Computed values

## Cd3S2Se [P3m1], As substituting for Se (site 2 of 2), 16.7% As
r2SCAN results
calculated widest gap near the Fermi level: 0.830 eV
calculated gap between filled and empty levels: 0.000 eV

## ordered Cd0.25Hg0.25Zn0.5S [P3m1, #156], neutral zinc antisite on the cadmium site, 32-atom cell
PBE results
calculated widest gap near the Fermi level: 0.805 eV
calculated gap between filled and empty levels: 0.805 eV

## HfGeO4 [Cmmm, #65], neutral hafnium vacancy defect, 24-atom cell
PBEsol results
calculated widest gap near the Fermi level: 1.764 eV
calculated gap between filled and empty levels: 0.000 eV

## Sn2GeSeTe2 [P3m1, #156]
AM05 results
calculated widest gap near the Fermi level: 0.344 eV
calculated gap between filled and empty levels: 0.344 eV

## B4NP3 [Pmm2, #25], neutral native boron interstitial, 32-atom cell
PBEsol results
remark: doubtful: the moment doesn't fit the electron count, so bands are partly filled on this k-mesh
calculated widest gap near the Fermi level: 0.665 eV
calculated gap between filled and empty levels: 0.000 eV

## ordered W0.8Mo0.2SSe [Cm, #8], neutral selenium antisite on the sulfur site (site 4 of 5), 30-atom cell
PBE0@PBE results
remark: doubtful: the step to a band edge, which was taken from another method's bands, may not hold here
calculated widest gap near the Fermi level: 1.993 eV
calculated gap between filled and empty levels: 1.993 eV

## thortveitite-type In2Si2O7, neutral silicon antisite on the indium site, 33-atom cell
PBE results
calculated widest gap near the Fermi level: 2.256 eV
calculated gap between filled and empty levels: 0.000 eV

## Zr2HfSiO8 [Cmmm, #65]
HSE06@PBE results
calculated widest gap near the Fermi level: 4.362 eV
calculated gap between filled and empty levels: 4.362 eV

## ordered Sn0.75Ge0.25O2 [Immm, #71], neutral germanium antisite on the tin site (site 2 of 2), 24-atom cell
LDA results
calculated widest gap near the Fermi level: 0.590 eV
calculated gap between filled and empty levels: 0.590 eV

## TaNbO5 [Pmc2_1, #26]
MS2 results
calculated widest gap near the Fermi level: 2.950 eV
calculated gap between filled and empty levels: 2.950 eV

## ordered Si0.5Sn0.5 [R-3m, #166]
PBE results
calculated widest gap near the Fermi level: 0.425 eV
calculated gap between filled and empty levels: 0.425 eV

## lanarkite (Pb2SO5), indium dopant on a lead site (5-fold site), 25% In
PBEsol results
calculated widest gap near the Fermi level: 0.969 eV
calculated gap between filled and empty levels: 0.132 eV

## InHF2 [P4/mmm], O substituting for F, 25% O
PBE results
calculated widest gap near the Fermi level: 0.451 eV
calculated gap between filled and empty levels: 0.000 eV

## ScInSi2O7 [C2, #5], neutral native scandium interstitial, 33-atom cell
LAK results
calculated widest gap near the Fermi level: 2.564 eV
calculated gap between filled and empty levels: 1.017 eV

## Ga4SeS3 [P1]
r²SCAN+D3(BJ) results
calculated widest gap near the Fermi level: 1.693 eV
calculated gap between filled and empty levels: 1.693 eV

## LiSnCl3 [R3c, #161]
PBE results
calculated widest gap near the Fermi level: 3.535 eV
calculated gap between filled and empty levels: 3.535 eV